crystal	space group	system	method	result
orthorhombic VTaSi2	Cmmm	-	PBEsol	mean Fermi velocity 5.117 10⁵ m/s
LaYAl2O6	I-42m	-	HSE06@PBE	computed band gap 5.43 eV
hexagonal Al2SeS	P-6m2	-	LDA	volume 22.3 Å³ per atom
tetragonal titanium dioxide	P42/nmc	cell parameters taken from HfO2	PBE	lowest optical phonon at the zone centre (negative if imaginary) -155.2 cm⁻¹